Calculations on MnGa$_3$ in P4$_2$/mnm with MACE-MPA-0 (machine-learned potential) yield an arithmetic mean of the Voigt and Reuss shear moduli of 44.09 GPa, an E$_{Hill}$ of 112.8 GPa, a stiffness matrix element C11 of 125.2 GPa, a stiffness matrix element C12 of 52.37 GPa, a stiffness matrix element C13 of 70.53 GPa and a stiffness matrix element C33 of 131.1 GPa. With MACE-MPA-0 (machine-learned potential), we obtain for Sr$_4$Zn$_2$Sb$_3$P in Cm an arithmetic mean of the Voigt and Reuss shear moduli of 18.39 GPa, an E$_{Hill}$ of 47.37 GPa, a maximum zone-centre phonon frequency ω$_{max}$ of the modelled cell of 222.1 cm⁻¹, a formation energy referenced to the Ibam phases of Sr$_2$ZnSb$_2$ and Sr$_2$ZnP$_2$ of 21.13 meV per atom, a ν (Hill average) of 0.288 and a speed of sound (longitudinal, polycrystalline) of 3.606 km/s. Calculations on ZrTiSnS6 in R3 with rVV10 yield an arithmetic mean of the Voigt and Reuss shear moduli of 19.49 GPa, an E$_{Hill}$ of 49.59 GPa, a stiffness matrix element C11 of 110.2 GPa, a stiffness matrix element C12 of 37.00 GPa and a stiffness matrix element C13 of 12.16 GPa. With vdW-DF2, we obtain for black P in Cmce an arithmetic mean of the Voigt and Reuss shear moduli of 14.20 GPa, an E$_{Hill}$ of 36.37 GPa and a ν (Hill average) of 0.280. As measured, it has a Young's modulus of 46 GPa (black phosphorus, suspended few-layer flakes 4-30 nm thick, in high vacuum, AFM nanoindentation). As measured, P (white, I-43m) has a shear modulus of 1.77 GPa and a Poisson's ratio of 0.335. With PET-OMat-S (machine-learned potential), we obtain for Ta$_3$NbSn$_8$ in P422 an arithmetic mean of the Voigt and Reuss shear moduli of 40.54 GPa, an E$_{Hill}$ of 105.0 GPa, a maximum zone-centre phonon frequency ω$_{max}$ of the modelled cell of 227.2 cm⁻¹, a formation energy referenced to the I4/mcm phases of TaSn$_2$ and NbSn$_2$ of 2.252 meV per atom, a ν (Hill average) of 0.294 and a speed of sound (longitudinal, polycrystalline) of 3.809 km/s. Calculations on Sc$_4$Y$_4$As$_4$BiSb$_3$ in R3m with PET-OMat-S (machine-learned potential) yield an arithmetic mean of the Voigt and Reuss shear moduli of 36.13 GPa, an E$_{Hill}$ of 91.95 GPa, a stiffness matrix element C11 of 110.6 GPa, a stiffness matrix element C12 of 37.44 GPa, a stiffness matrix element C13 of 52.36 GPa and a stiffness matrix element C33 of 100.5 GPa. Calculations on Sr$_8$S$_2$Te$_5$Se in Immm with MACE-MPA-0+D3(BJ) (machine-learned potential) yield an arithmetic mean of the Voigt and Reuss shear moduli of 25.37 GPa, an E$_{Hill}$ of 62.77 GPa, a maximum zone-centre phonon frequency ω$_{max}$ of the modelled cell of 168.9 cm⁻¹, a formation energy referenced to the Cmmm phases of Sr$_4$SSe$_3$ and Sr$_4$STe$_3$ of 21.30 meV per atom, a ν (Hill average) of 0.237 and a speed of sound (longitudinal, polycrystalline) of 3.985 km/s. With MACE-MPA-0 (machine-learned potential), we obtain for LaSmN$_2$ in P4/mmm an arithmetic mean of the Voigt and Reuss shear moduli of 81.93 GPa, an E$_{Hill}$ of 204.9 GPa, a formation energy referenced to the Fm-3m phases of SmN and LaN of 31.08 meV per atom, a ν (Hill average) of 0.250, a speed of sound (longitudinal, polycrystalline) of 5.719 km/s and a polycrystalline shear wave velocity of 3.301 km/s. Calculations on CsRbOsO$_4$ in I-4 with DFT-PBEsol yield an arithmetic mean of the Voigt and Reuss shear moduli of 3.32 GPa, an E$_{Hill}$ of 9.28 GPa, a maximum zone-centre phonon frequency ω$_{max}$ of the modelled cell of 877.6 cm⁻¹, a formation energy referenced to the I-42m phases of Rb$_2$OsO$_4$ and Cs$_2$OsO$_4$ of -0.154 meV per atom, a ν (Hill average) of 0.399 and a speed of sound (longitudinal, polycrystalline) of 2.155 km/s. Calculations on Co$_3$Si$_7$ in Im-3m with MACE-MPA-0 (machine-learned potential) yield an arithmetic mean of the Voigt and Reuss shear moduli of 84.35 GPa, an E$_{Hill}$ of 216.2 GPa, a stiffness matrix element C11 of 288.9 GPa, a stiffness matrix element C12 of 103.0 GPa, a stiffness matrix element C44 of 79.05 GPa and a ν (Hill average) of 0.281. With MACE-MPA-0 (machine-learned potential), we obtain for Bi$_4$YIn$_3$O$_{12}$ in P1 an arithmetic mean of the Voigt and Reuss shear moduli of 41.32 GPa, an E$_{Hill}$ of 105.9 GPa, a maximum zone-centre phonon frequency ω$_{max}$ of the modelled cell of 536.7 cm⁻¹, a formation energy referenced to the Pna21 phases of BiInO$_3$ and BiYO$_3$ of 3.667 meV per atom, a ν (Hill average) of 0.282 and a speed of sound (longitudinal, polycrystalline) of 4.088 km/s. Calculations on VGaO$_2$ in R-3m with PET-MAD-S 1.6 (machine-learned potential) yield an arithmetic mean of the Voigt and Reuss shear moduli of 121.8 GPa, an E$_{Hill}$ of 298.2 GPa, a stiffness matrix element C11 of 366.5 GPa, a stiffness matrix element C12 of 186.6 GPa, a stiffness matrix element C13 of -3.48 GPa and a stiffness matrix element C33 of 530.7 GPa. Calculations on Al$_3$B$_2$P$_5$ in Imm2 with MACE-MPA-0 (machine-learned potential) yield an arithmetic mean of the Voigt and Reuss shear moduli of 44.78 GPa, an E$_{Hill}$ of 115.2 GPa, a ν (Hill average) of 0.287, a H$_V$ (empirical estimate) of 6.761 GPa, a speed of sound (longitudinal, polycrystalline) of 7.687 km/s and a polycrystalline shear wave velocity of 4.202 km/s. With MACE-MPA-0 (machine-learned potential), we obtain for RuInO$_4$ in P2/c (remark: not the ground state) an arithmetic mean of the Voigt and Reuss shear moduli of 50.03 GPa, an E$_{Hill}$ of 133.5 GPa, a ν (Hill average) of 0.334, a speed of sound (longitudinal, polycrystalline) of 5.610 km/s, a polycrystalline shear wave velocity of 2.801 km/s and a Debye characteristic temperature from elastic data of 407.0 K. With PET-MAD-S 1.6 (machine-learned potential), we obtain for Al$_2$MoO$_6$ in P4$_2$/mnm an arithmetic mean of the Voigt and Reuss shear moduli of 139.0 GPa, an E$_{Hill}$ of 346.1 GPa, a stiffness matrix element C11 of 320.4 GPa, a stiffness matrix element C12 of 180.7 GPa, a stiffness matrix element C13 of 140.4 GPa and a stiffness matrix element C33 of 487.0 GPa. Calculations on Mg$_2$MnSe$_3$ in Imm2 with DFT-PBEsol (remark: not the ground state) yield an arithmetic mean of the Voigt and Reuss shear moduli of 14.22 GPa, an E$_{Hill}$ of 39.02 GPa, a max. atomic spin moment m$_s$ of 4.245 μ_B, a ν (Hill average) of 0.372, a speed of sound (longitudinal, polycrystalline) of 4.341 km/s and a polycrystalline shear wave velocity of 1.962 km/s.